crystal, space group, case, functional, remark, result
TaMo2CrN2, P4mm, "neutral V_N center (next to 4 Cr, 1 Mo and 1 Ta), 24-atom cell, chemical potentials of the pure elements", r2SCAN+rVV10, doubtful, defect formation energy 2.69 eV
MgHfZn, P4/nmm, -, PBEsol, without LO-TO splitting, maximum zone-center phonon frequency (no LO-TO splitting) 258 cm-1
Ca2Mg3Y, P4/mmm, "Cd_Mg center (14-fold site), site fraction 1/12", GAM, -, substitution energy -0.26 eV
ordered Hf2.5Zr0.5C2N, P3m1, "S_C center (site 1 of 4), site fraction 1/16", r²SCAN, -, substitution energy 1.17 eV